First-principles data

According to r2SCAN+rVV10 with HSE06 band edges, a MoxW1−xSe2 (x = 0.25)/MoTeS heterobilayer has an electron barrier from MoTeS into Mo0.25W0.75Se2 of 1.11 eV.
At the r2SCAN+rVV10 with HSE06 band edges level, WS2 on WSi2N4 shows an electron barrier from WSi2N4 into WS2 of -0.849 eV.
According to r2SCAN+rVV10 with HSE06 band edges, a WTeS/PtTe2 heterobilayer has an electron barrier from PtTe2 into WTeS of -0.351 eV.
According to r2SCAN+rVV10 with HSE06 band edges, a MoSTe/WSSe heterobilayer has an electron barrier from WSSe into MoSTe of 0.0302 eV.
At the r2SCAN+rVV10 with HSE06 band edges level, a PtS2/MoxW1−xS2 (x = 0.5) heterobilayer shows an electron barrier from Mo0.5W0.5S2 into PtS2 of -0.264 eV.
At the r2SCAN+rVV10 with HSE06 band edges level, InOBr on SnSe2 shows an electron barrier from SnSe2 into InOBr of 0.747 eV.
At the r2SCAN+rVV10 with HSE06 band edges level, an YOI/phosphorene heterobilayer shows an electron barrier from phosphorene into YOI of 1.40 eV.
According to r2SCAN+rVV10 with HSE06 band edges, a MoxW1−xS2 (x = 0.25)/HfSeS heterobilayer has an electron barrier from HfSeS into Mo0.25W0.75S2 of 0.793 eV.
According to r2SCAN+rVV10 with HSE06 band edges, BN on WSe2 has an electron barrier from WSe2 into BN of 2.44 eV.
According to r2SCAN+rVV10 with HSE06 band edges, a CdBr2/HfSeS heterobilayer has an electron barrier from HfSeS into CdBr2 of 1.21 eV.
At the r2SCAN+rVV10 with HSE06 band edges level, WTeSe on PtSe2 shows an electron barrier from PtSe2 into WTeSe of 0.165 eV.
At the r2SCAN+rVV10 with HSE06 band edges level, a MoSeTe/MoSe2 heterobilayer shows an electron barrier from MoSe2 into MoSeTe of 0.365 eV.